Relaxed structures from a DFT study of Co at the coincidence interface of Mo(110) with Ru(0001)

They can include metastable forms and reference structures, such as a clean host or a free molecule. Learned potentials proposed many of the starting structures, and made any amorphous part.

A periodic cell (CoMo89Ru64, net moment 2.1 μB), relaxed in r2SCAN with the first 31 atoms held:
154
Lattice="-5.4571 -7.7175 0 11.8238 -2.5725 0 -0.0549 -0.0776 21.9907" pbc="T T T"
Ru -0.762 -8.306 18.39
Ru -5.352 -7.652 18.4
Ru 6.519 -7.525 18.443
Ru 1.784 -7.045 18.424
Ru 4.373 -6.079 18.427
Ru -0.421 -5.485 18.424
Ru 6.842 -4.699 18.4
Ru 9.372 -3.754 18.443
Ru 4.514 -3.25 18.439
Ru -0.374 -2.723 18.427
Ru 2.247 -1.646 18.439
Ru 4.053 -8.742 18.524
Ru -2.884 -6.584 18.488
Ru 9.046 -6.485 18.524
Ru 7.026 -2.016 18.488
Ru 2.083 -4.283 18.559
Mo -3.232 -7.916 20.695
Mo 2.267 -7.928 20.73
Mo 4.991 -7.882 20.741
Mo 7.729 -7.918 20.704
Mo -0.415 -7.815 20.73
Mo 1.317 -5.367 20.724
Mo 6.768 -5.431 20.709
Mo -1.415 -5.324 20.73
Mo 4.039 -5.251 20.724
Mo 9.545 -5.314 20.741
Mo 0.518 -2.761 20.724
Mo 5.887 -2.788 20.695
Mo 11.262 -2.821 20.709
Mo 3.181 -2.73 20.727
Mo 8.598 -2.744 20.704
Mo 1.4 -9.115 0.951
Mo 4.121 -9.12 0.961
Mo 6.851 -9.123 0.954
Mo -2.244 -6.538 0.952
Mo 0.495 -6.533 0.982
Mo 3.214 -6.533 0.968
Mo 5.944 -6.547 0.967
Mo 8.669 -6.545 0.961
Mo -0.413 -3.967 0.967
Mo 2.312 -3.96 0.973
Mo 5.04 -3.964 0.954
Mo 7.757 -3.976 0.955
Mo 10.489 -3.971 0.966
Mo 1.401 -1.389 0.955
Mo 4.134 -1.384 0.955
Mo -3.144 -7.825 3.189
Mo -0.415 -7.819 3.184
Mo 2.312 -7.823 3.19
Mo 5.039 -7.826 3.188
Mo 7.767 -7.827 3.187
Mo -1.327 -5.25 3.186
Mo 6.855 -5.253 3.179
Mo 9.587 -5.255 3.189
Mo 1.403 -5.248 3.194
Mo 4.134 -5.248 3.188
Mo 0.495 -2.674 3.188
Mo 3.225 -2.674 3.189
Mo 5.948 -2.677 3.188
Mo 8.675 -2.681 3.184
Mo 11.403 -2.684 3.179
Mo 1.405 -9.104 5.414
Mo 4.134 -9.106 5.412
Mo 6.862 -9.112 5.411
Mo -2.231 -6.534 5.413
Mo 0.492 -6.526 5.426
Mo 3.228 -6.529 5.421
Mo 5.953 -6.536 5.419
Mo 8.682 -6.534 5.408
Mo -0.41 -3.957 5.426
Mo 2.321 -3.957 5.423
Mo 5.05 -3.964 5.425
Mo 7.77 -3.962 5.416
Mo 10.503 -3.96 5.408
Mo 1.406 -1.387 5.418
Mo 4.137 -1.384 5.425
Mo -0.408 -7.806 7.626
Mo 2.329 -7.814 7.643
Mo 5.046 -7.82 7.634
Mo 7.784 -7.827 7.635
Mo 9.589 -5.252 7.639
Mo 1.42 -5.237 7.644
Mo 0.504 -2.671 7.65
Mo 8.677 -2.672 7.632
Mo 11.399 -2.686 7.637
Mo -3.137 -7.817 7.653
Mo 6.884 -5.267 7.651
Mo -1.339 -5.223 7.665
Mo 4.142 -5.241 7.655
Mo 3.234 -2.66 7.656
Mo 5.954 -2.668 7.652
Mo 6.863 -9.13 9.832
Mo 0.474 -6.558 9.832
Mo 6.029 -6.631 9.844
Co 8.727 -6.49 9.814
Mo 7.752 -3.966 9.838
Mo 10.391 -4.009 9.845
Mo 1.435 -9.145 9.868
Mo 4.151 -9.068 9.872
Mo -2.297 -6.486 9.877
Mo 3.252 -6.471 9.887
Mo 2.323 -3.956 9.903
Mo 5.038 -3.985 9.88
Mo -0.342 -3.921 9.876
Mo 1.406 -1.404 9.889
Mo 4.201 -1.28 9.868
Ru 8.079 -7.732 11.995
Ru 1.16 -5.597 12.046
Ru 8.621 -2.354 12.035
Ru -3.884 -7.835 12.11
Ru -1.295 -6.817 12.146
Ru 8.366 -5.051 12.095
Ru 3.634 -4.585 12.146
Ru -1.274 -4.117 12.12
Ru 6.162 -3.363 12.104
Ru 1.276 -2.91 12.142
Ru 3.732 -1.942 12.149
Ru 5.663 -8.876 12.152
Ru 0.807 -8.314 12.152
Ru 3.353 -7.368 12.168
Ru 5.83 -6.012 12.181
Ru -0.806 -1.304 12.185
Ru -0.744 -8.274 14.233
Ru 6.567 -7.551 14.232
Ru 1.785 -7.07 14.235
Ru -2.949 -6.576 14.233
Ru -0.454 -5.476 14.223
Ru 6.842 -4.804 14.235
Ru 9.324 -3.736 14.224
Ru -0.285 -2.783 14.249
Ru 7.039 -2.068 14.243
Ru 6.376 -10.268 14.253
Ru 4.067 -8.75 14.278
Ru 9.039 -6.468 14.282
Ru 4.281 -6.009 14.26
Ru 2.044 -4.334 14.271
Ru 4.544 -3.279 14.252
Ru 2.206 -1.622 14.251
Ru 5.648 -8.84 16.337
Ru 0.866 -8.363 16.329
Ru -3.833 -7.879 16.302
Ru 8.138 -7.752 16.317
Ru -1.363 -6.785 16.323
Ru 5.912 -6.095 16.331
Ru 1.138 -5.612 16.297
Ru 8.419 -5.015 16.337
Ru 3.624 -4.563 16.338
Ru -1.184 -4.072 16.347
Ru 10.918 -3.847 16.334
Ru 6.119 -3.347 16.298
Ru 1.301 -2.92 16.336
Ru 8.613 -2.308 16.315
Ru 3.804 -1.845 16.308
Ru 3.366 -7.293 16.35

A slab (CoMo89Ru64, net moment 2.1 μB), relaxed in r2SCAN with the first 31 atoms held:
154
Lattice="-5.4571 -7.7175 0 11.8238 -2.5725 0 0 0 32.57" pbc="T T F"
Ru -0.761 -8.306 12.695
Ru -5.352 -7.652 12.705
Ru 6.519 -7.525 12.748
Ru 1.785 -7.045 12.729
Ru 4.373 -6.079 12.733
Ru -0.421 -5.485 12.729
Ru 6.843 -4.699 12.705
Ru 9.372 -3.754 12.748
Ru 4.515 -3.25 12.744
Ru -0.373 -2.723 12.733
Ru 2.247 -1.647 12.744
Ru 4.053 -8.742 12.829
Ru -2.884 -6.584 12.793
Ru 9.047 -6.485 12.829
Ru 7.027 -2.016 12.793
Ru 2.083 -4.283 12.865
Mo -3.232 -7.916 15
Mo 2.268 -7.928 15.035
Mo 4.991 -7.882 15.046
Mo 7.729 -7.918 15.009
Mo -0.414 -7.815 15.035
Mo 1.317 -5.367 15.029
Mo 6.769 -5.432 15.014
Mo -1.415 -5.324 15.035
Mo 4.04 -5.251 15.029
Mo 9.545 -5.314 15.046
Mo 0.519 -2.761 15.029
Mo 5.887 -2.788 15
Mo 11.263 -2.821 15.014
Mo 3.182 -2.73 15.032
Mo 8.598 -2.745 15.009
Ru 5.663 -8.872 6.51
Ru 0.883 -8.382 6.509
Ru -3.888 -7.896 6.504
Ru 8.158 -7.74 6.501
Ru 3.388 -7.262 6.51
Ru -1.378 -6.782 6.509
Ru 5.892 -6.131 6.517
Ru 1.119 -5.647 6.506
Ru 8.392 -5.009 6.512
Ru 3.622 -4.539 6.5
Ru -1.158 -4.05 6.51
Ru 10.896 -3.88 6.517
Ru 6.125 -3.402 6.503
Ru 1.332 -2.921 6.5
Ru 8.626 -2.281 6.501
Ru 3.842 -1.798 6.5
Ru 4.069 -8.707 8.544
Ru -0.704 -8.227 8.518
Ru 6.582 -7.569 8.536
Ru 1.802 -7.082 8.524
Ru -2.963 -6.595 8.53
Ru 4.302 -5.974 8.529
Ru -0.46 -5.483 8.524
Ru 6.815 -4.826 8.519
Ru 2.04 -4.348 8.531
Ru -2.748 -3.888 8.544
Ru 9.312 -3.711 8.536
Ru 4.531 -3.246 8.519
Ru -0.248 -2.756 8.528
Ru 7.045 -2.096 8.53
Ru 2.246 -1.632 8.518
Ru -0.004 -0.004 8.519
Ru 5.652 -8.851 10.637
Ru 0.877 -8.367 10.634
Ru -3.838 -7.896 10.604
Ru 8.15 -7.75 10.628
Ru 3.374 -7.274 10.642
Ru -1.364 -6.781 10.634
Ru 5.911 -6.1 10.632
Ru 1.142 -5.616 10.607
Ru 8.411 -5.015 10.637
Ru 3.626 -4.55 10.639
Ru -1.166 -4.063 10.642
Ru 6.111 -3.355 10.604
Ru 1.317 -2.92 10.638
Ru 8.619 -2.291 10.628
Ru 3.819 -1.828 10.597
Ru -0.904 -1.281 10.632
Mo 6.792 -9.202 17.246
Mo -2.301 -6.622 17.242
Mo 7.7 -4.057 17.246
Mo 4.982 -4.046 17.248
Mo 1.341 -1.47 17.249
Mo 4.075 -1.465 17.246
Mo 6.798 -1.479 17.244
Mo 4.067 -9.2 17.254
Mo 0.433 -6.616 17.276
Mo 3.156 -6.615 17.259
Mo 5.885 -6.625 17.255
Mo 8.61 -6.626 17.255
Mo 10.431 -4.052 17.257
Mo -0.473 -4.048 17.259
Mo 2.253 -4.043 17.262
Mo -3.209 -7.907 19.475
Mo -0.478 -7.905 19.47
Mo 2.251 -7.911 19.473
Mo 4.978 -7.908 19.475
Mo 7.705 -7.912 19.465
Mo -1.395 -5.333 19.474
Mo 1.34 -5.336 19.478
Mo 4.069 -5.332 19.473
Mo 6.794 -5.341 19.469
Mo 9.525 -5.334 19.478
Mo 0.433 -2.762 19.472
Mo 3.162 -2.759 19.471
Mo 5.887 -2.763 19.473
Mo 8.611 -2.764 19.47
Mo 11.34 -2.767 19.471
Mo 4.066 -9.192 21.701
Mo 6.798 -9.191 21.702
Mo -2.301 -6.622 21.702
Mo 0.431 -6.623 21.7
Mo 3.157 -6.621 21.704
Mo 5.888 -6.623 21.703
Mo 8.611 -6.623 21.702
Mo -0.477 -4.051 21.703
Mo 10.435 -4.05 21.694
Mo 2.245 -4.046 21.71
Mo 4.98 -4.049 21.699
Mo 7.706 -4.047 21.702
Mo 1.339 -1.475 21.7
Mo 4.067 -1.478 21.703
Mo 6.798 -1.48 21.708
Mo -0.481 -7.908 23.944
Mo 2.248 -7.908 23.945
Mo 4.971 -7.907 23.948
Mo -1.383 -5.339 23.947
Mo 1.341 -5.334 23.946
Mo 4.068 -5.336 23.945
Mo 9.521 -5.347 23.929
Mo 3.16 -2.764 23.942
Mo 5.885 -2.761 23.945
Mo 11.348 -2.751 23.93
Mo -3.205 -7.914 23.95
Mo 7.706 -7.908 23.958
Mo 6.792 -5.328 23.95
Mo 8.638 -2.779 23.954
Mo 0.406 -2.747 23.956
Mo 6.778 -9.211 26.046
Mo 8.634 -6.603 26.048
Co 10.437 -4.051 25.982
Mo 4.059 -9.189 26.051
Mo -2.292 -6.629 26.062
Mo 0.427 -6.624 26.074
Mo 3.162 -6.619 26.072
Mo 5.881 -6.614 26.062
Mo -0.47 -4.053 26.05
Mo 4.969 -4.053 26.075
Mo 2.241 -4.044 26.063
Mo 7.696 -4.034 26.05
Mo 1.351 -1.494 26.051
Mo 4.076 -1.472 26.075
Mo 6.801 -1.484 26.061

A slab (CoMo90Ru64, net moment 1.9 μB), relaxed in r2SCAN with the first 31 atoms held:
155
Lattice="-5.4571 -7.7175 0 11.8238 -2.5725 0 0 0 32.57" pbc="T T F"
Ru -0.761 -8.306 12.695
Ru -5.352 -7.652 12.705
Ru 6.519 -7.525 12.748
Ru 1.785 -7.045 12.729
Ru 4.373 -6.079 12.733
Ru -0.421 -5.485 12.729
Ru 6.843 -4.699 12.705
Ru 9.372 -3.754 12.748
Ru 4.515 -3.25 12.744
Ru -0.373 -2.723 12.733
Ru 2.247 -1.647 12.744
Ru 4.053 -8.742 12.829
Ru -2.884 -6.584 12.793
Ru 9.047 -6.485 12.829
Ru 7.027 -2.016 12.793
Ru 2.083 -4.283 12.865
Mo -3.232 -7.916 15
Mo 2.268 -7.928 15.035
Mo 4.991 -7.882 15.046
Mo 7.729 -7.918 15.009
Mo -0.414 -7.815 15.035
Mo 1.317 -5.367 15.029
Mo 6.769 -5.432 15.014
Mo -1.415 -5.324 15.035
Mo 4.04 -5.251 15.029
Mo 9.545 -5.314 15.046
Mo 0.519 -2.761 15.029
Mo 5.887 -2.788 15
Mo 11.263 -2.821 15.014
Mo 3.182 -2.73 15.032
Mo 8.598 -2.745 15.009
Ru 5.663 -8.872 6.51
Ru 0.883 -8.382 6.509
Ru -3.888 -7.896 6.503
Ru 8.158 -7.74 6.501
Ru 3.388 -7.262 6.51
Ru -1.378 -6.783 6.51
Ru 5.892 -6.131 6.517
Ru 1.119 -5.647 6.506
Ru 8.392 -5.009 6.512
Ru 3.622 -4.539 6.5
Ru -1.158 -4.05 6.51
Ru 10.896 -3.881 6.517
Ru 6.125 -3.402 6.503
Ru 1.332 -2.921 6.5
Ru 8.626 -2.281 6.501
Ru 3.841 -1.798 6.5
Ru 4.069 -8.708 8.544
Ru -0.704 -8.227 8.517
Ru 6.582 -7.569 8.536
Ru 1.802 -7.083 8.524
Ru -2.963 -6.595 8.53
Ru 4.302 -5.974 8.529
Ru -0.46 -5.483 8.524
Ru 6.815 -4.826 8.519
Ru 2.04 -4.348 8.531
Ru -2.748 -3.888 8.544
Ru 9.312 -3.712 8.536
Ru 4.531 -3.246 8.519
Ru -0.248 -2.757 8.528
Ru 7.045 -2.096 8.53
Ru 2.247 -1.632 8.518
Ru -0.005 -0.005 8.519
Ru 5.651 -8.851 10.637
Ru 0.877 -8.367 10.634
Ru -3.839 -7.895 10.604
Ru 8.15 -7.75 10.628
Ru 3.374 -7.274 10.642
Ru -1.364 -6.781 10.634
Ru 5.91 -6.1 10.631
Ru 1.142 -5.616 10.607
Ru 8.411 -5.015 10.637
Ru 3.626 -4.55 10.639
Ru -1.166 -4.063 10.642
Ru 6.11 -3.354 10.604
Ru 1.317 -2.92 10.638
Ru 8.619 -2.291 10.628
Ru 3.819 -1.828 10.597
Ru -0.905 -1.281 10.632
Mo 6.792 -9.203 17.245
Mo -2.303 -6.62 17.243
Mo 7.7 -4.057 17.247
Mo 4.982 -4.046 17.247
Mo 1.341 -1.47 17.249
Mo 4.075 -1.466 17.246
Mo 6.798 -1.479 17.242
Mo 4.066 -9.201 17.251
Mo 0.434 -6.617 17.276
Mo 3.156 -6.614 17.257
Mo 5.886 -6.627 17.258
Mo 8.611 -6.625 17.254
Mo 10.432 -4.053 17.254
Mo -0.472 -4.048 17.259
Mo 2.253 -4.043 17.263
Mo -3.207 -7.908 19.474
Mo -0.479 -7.905 19.468
Mo 2.254 -7.912 19.474
Mo 4.979 -7.905 19.472
Mo 7.707 -7.91 19.472
Mo -1.394 -5.333 19.474
Mo 1.339 -5.336 19.479
Mo 4.07 -5.331 19.473
Mo 6.794 -5.34 19.469
Mo 9.524 -5.336 19.477
Mo 0.432 -2.761 19.471
Mo 3.162 -2.759 19.473
Mo 5.886 -2.765 19.476
Mo 8.611 -2.767 19.468
Mo 11.34 -2.765 19.469
Mo 1.333 -9.192 21.695
Mo 4.069 -9.195 21.707
Mo 6.801 -9.197 21.698
Mo -2.298 -6.624 21.701
Mo 0.427 -6.62 21.704
Mo 3.154 -6.618 21.701
Mo 5.886 -6.623 21.698
Mo 8.613 -6.62 21.706
Mo 4.981 -4.05 21.704
Mo 10.439 -4.054 21.698
Mo -0.48 -4.05 21.706
Mo 2.249 -4.049 21.703
Mo 7.706 -4.048 21.701
Mo 1.341 -1.477 21.703
Mo 4.067 -1.477 21.706
Mo -3.205 -7.91 23.946
Mo -0.483 -7.907 23.946
Mo 2.242 -7.903 23.941
Mo 4.97 -7.924 23.912
Mo 7.704 -7.913 23.946
Mo -1.4 -5.329 23.95
Mo 1.337 -5.331 23.949
Mo 4.066 -5.34 23.948
Mo 6.797 -5.335 23.949
Mo 9.527 -5.332 23.947
Mo 0.432 -2.767 23.948
Mo 3.169 -2.77 23.948
Mo 5.89 -2.759 23.949
Mo 11.352 -2.768 23.941
Mo 8.623 -2.749 23.911
Mo 4.069 -9.193 26.028
Mo 1.331 -9.19 26.07
Mo 6.805 -9.199 26.07
Mo 5.869 -6.65 26.087
Mo -2.3 -6.615 26.076
Mo 0.422 -6.611 26.073
Mo 3.153 -6.617 26.069
Mo 8.601 -6.612 26.14
Mo -0.492 -4.05 26.076
Mo 2.259 -4.05 26.078
Mo 4.991 -4.058 26.138
Mo 10.439 -4.055 26.069
Mo 7.725 -4.022 26.086
Mo 1.349 -1.488 26.071
Mo 4.069 -1.483 26.075
Co 6.796 -5.335 27.845

A slab (CoMo90Ru64, net moment 2.5 μB), relaxed in r2SCAN with the first 31 atoms held:
155
Lattice="-5.4571 -7.7175 0 11.8238 -2.5725 0 0 0 32.57" pbc="T T F"
Ru -0.761 -8.306 12.695
Ru -5.352 -7.652 12.705
Ru 6.519 -7.525 12.748
Ru 1.785 -7.045 12.729
Ru 4.373 -6.079 12.733
Ru -0.421 -5.485 12.729
Ru 6.843 -4.699 12.705
Ru 9.372 -3.754 12.748
Ru 4.515 -3.25 12.744
Ru -0.373 -2.723 12.733
Ru 2.247 -1.647 12.744
Ru 4.053 -8.742 12.829
Ru -2.884 -6.584 12.793
Ru 9.047 -6.485 12.829
Ru 7.027 -2.016 12.793
Ru 2.083 -4.283 12.865
Mo -3.232 -7.916 15
Mo 2.268 -7.928 15.035
Mo 4.991 -7.882 15.046
Mo 7.729 -7.918 15.009
Mo -0.414 -7.815 15.035
Mo 1.317 -5.367 15.029
Mo 6.769 -5.432 15.014
Mo -1.415 -5.324 15.035
Mo 4.04 -5.251 15.029
Mo 9.545 -5.314 15.046
Mo 0.519 -2.761 15.029
Mo 5.887 -2.788 15
Mo 11.263 -2.821 15.014
Mo 3.182 -2.73 15.032
Mo 8.598 -2.745 15.009
Co 9.322 -3.689 4.777
Ru 5.654 -8.881 6.503
Ru 0.899 -8.384 6.51
Ru -3.89 -7.914 6.505
Ru 8.168 -7.733 6.502
Ru 3.375 -7.271 6.511
Ru -1.386 -6.766 6.505
Ru 5.891 -6.123 6.516
Ru 1.123 -5.646 6.508
Ru 8.334 -5.105 6.481
Ru 3.637 -4.537 6.497
Ru -1.164 -4.05 6.503
Ru 6.123 -3.403 6.497
Ru 1.325 -2.905 6.502
Ru 8.56 -2.159 6.471
Ru 3.845 -1.797 6.502
Ru -0.802 -1.334 6.485
Ru -0.708 -8.221 8.516
Ru -5.457 -7.716 8.525
Ru 6.578 -7.574 8.531
Ru 1.798 -7.077 8.528
Ru -2.959 -6.596 8.535
Ru 4.298 -5.969 8.535
Ru -0.459 -5.483 8.521
Ru 6.806 -4.825 8.525
Ru 2.047 -4.349 8.53
Ru 9.311 -3.712 8.505
Ru 4.532 -3.246 8.517
Ru -0.244 -2.768 8.541
Ru 7.03 -2.095 8.543
Ru 2.253 -1.634 8.522
Ru 4.075 -8.699 8.552
Ru -2.745 -3.896 8.552
Ru 5.65 -8.853 10.643
Ru 0.875 -8.365 10.634
Ru -3.839 -7.896 10.604
Ru 8.146 -7.749 10.629
Ru 3.374 -7.273 10.641
Ru -1.362 -6.781 10.636
Ru 5.912 -6.104 10.63
Ru 1.141 -5.613 10.61
Ru 8.411 -5.012 10.623
Ru 3.626 -4.547 10.642
Ru -1.169 -4.065 10.648
Ru 10.916 -3.854 10.618
Ru 6.111 -3.355 10.612
Ru 1.321 -2.92 10.639
Ru 8.62 -2.292 10.616
Ru 3.82 -1.828 10.6
Mo 6.792 -9.203 17.245
Mo -2.302 -6.62 17.243
Mo 7.7 -4.057 17.246
Mo 4.983 -4.046 17.247
Mo 1.342 -1.47 17.248
Mo 4.076 -1.465 17.246
Mo 6.799 -1.479 17.244
Mo 4.067 -9.2 17.253
Mo 0.434 -6.617 17.275
Mo 3.157 -6.614 17.258
Mo 5.887 -6.626 17.256
Mo 8.611 -6.625 17.253
Mo 10.431 -4.052 17.256
Mo -0.472 -4.048 17.258
Mo 2.253 -4.042 17.262
Mo -3.208 -7.908 19.475
Mo -0.478 -7.905 19.468
Mo 2.253 -7.911 19.474
Mo 4.978 -7.908 19.474
Mo 7.706 -7.912 19.471
Mo -1.393 -5.333 19.473
Mo 1.34 -5.336 19.479
Mo 4.07 -5.332 19.471
Mo 6.795 -5.34 19.468
Mo 9.526 -5.334 19.474
Mo 0.433 -2.761 19.472
Mo 3.162 -2.759 19.472
Mo 5.888 -2.763 19.474
Mo 8.613 -2.765 19.47
Mo 11.341 -2.766 19.468
Mo 1.338 -9.195 21.7
Mo 4.07 -9.195 21.703
Mo 6.797 -9.193 21.703
Mo -2.297 -6.624 21.701
Mo 0.43 -6.622 21.702
Mo 3.159 -6.622 21.706
Mo 5.886 -6.621 21.701
Mo 8.615 -6.621 21.703
Mo 10.435 -4.05 21.701
Mo -0.479 -4.049 21.705
Mo 2.25 -4.049 21.703
Mo 4.98 -4.049 21.701
Mo 7.708 -4.049 21.703
Mo 1.339 -1.474 21.701
Mo 4.068 -1.477 21.706
Mo -3.208 -7.907 23.946
Mo -0.48 -7.909 23.946
Mo 2.25 -7.908 23.945
Mo 4.978 -7.91 23.946
Mo 7.707 -7.908 23.944
Mo -1.389 -5.336 23.945
Mo 1.341 -5.334 23.947
Mo 4.068 -5.336 23.946
Mo 6.798 -5.335 23.946
Mo 9.525 -5.336 23.946
Mo 0.43 -2.763 23.946
Mo 3.159 -2.763 23.943
Mo 5.888 -2.763 23.946
Mo 8.616 -2.763 23.944
Mo 11.345 -2.762 23.946
Mo 1.34 -9.194 26.068
Mo 4.07 -9.193 26.069
Mo 6.796 -9.194 26.068
Mo -2.299 -6.622 26.067
Mo 0.431 -6.622 26.069
Mo 3.159 -6.621 26.067
Mo 5.889 -6.622 26.068
Mo 8.617 -6.621 26.069
Mo 2.248 -4.051 26.07
Mo 7.707 -4.05 26.068
Mo -0.479 -4.049 26.067
Mo 4.977 -4.049 26.068
Mo 10.434 -4.048 26.068
Mo 1.341 -1.478 26.067
Mo 4.069 -1.476 26.068
